| Crystal | Space group | System | Functional | m$_e$* [m_0] |
|---|---|---|---|---|
| monoclinic Lu1 O7 Sc1 Si2 | #5 | +1.5% biaxial strain in the (001) plane | vdW-DF-cx | 2.16 |